monoclinic HfO<sub>2</sub> [#14], boron substituting for hafnium, charge 0, spin 1/2, about C1 symmetry, nucleus: O with 3 Hf at 2.11 to 2.23 Å and 1 O at 2.19 Å, with the most spin by r²SCAN on HSE06 geometries (remark: in a test radical the isotropic part was over 25% off the all-electron value) => isotropic ¹⁷O hyperfine constant A<sub>iso</sub> -74.6 MHz, ¹⁷O axial hyperfine parameter b with A∥ = a + 2b -97.7 MHz
α-quartz SiO<sub>2</sub>, tin–hydrogen complex (Sn<sub>Si</sub>–H<sub>i</sub>), charge 0, spin 1/2, about C1 symmetry, nucleus: O with 1 Si at 1.59 Å and 1 Sn at 1.94 Å, 1.94 Å from the atom with the most spin by DD-PBE0 on HSE06 geometries => isotropic ¹⁷O hyperfine constant A<sub>iso</sub> -98.9 MHz, ¹⁷O axial hyperfine parameter b with A∥ = a + 2b -18.0 MHz, oxygen-17 quadrupole coupling constant (QCC) -5.29 MHz, Voronoi atomic spin population ρ 0.107 electrons